First-principles data

Compound  Space group  System  Theory  Vertical position with respect to the bulk-terminated step edge (positive upward) [Å]  Lateral distance from the unrelaxed step edge (positive towards the lower terrace) [Å]  Shortest Co-Cu interatomic distance [Å]
Cu  Fm-3m  Co impurity on the (111) surface, unreconstructed, with the B step (close-packed, with a triangular microfacet), on the vicinal (332) surface with terraces 11.7 Å wide, one Co per 7.6 Å of step, with Co in place of a step-edge Cu atom  PBEsol  -0.19  -0.14  2.35